First-principles data

* the reaction Rh(EtCp)(cod)* → Rh(cyclo[C(CHCH3)CHCHCHCH])(cod)* + H* on Rh(211) precovered with 7.9 O per nm², 1.78 nm² cell, cod: 1,5-cyclooctadiene: rev-vdW-DF2 (remark: this method missed its lab check on clean surfaces' barriers; the barrier may be too high, as the path starts above the reactants' lowest state; the surface itself rearranges; the layer rearranges into a higher form than its reference, and a lower one may exist; any barrier to entering the layer is left out) E$_{TS}$ − E(gas-phase reactant) -0.11 eV
* the reaction Ru(EtCp)(dmpd)* → Ru(cyclo[C(CHCH3)CHCHCHCH])(dmpd)* + H* on Ru(0001) precovered with 7.5 CO per nm², 1.59 nm² cell, dmpd: 2,4-dimethylpentadienyl: r2SCAN+rVV10//rev-vdW-DF2 (remark: the same calculation in rev-vdW-DF2 missed its lab check on clean surfaces' barriers; any barrier to entering the layer is left out) E$_{TS}$ − E(gas-phase reactant) -1.83 eV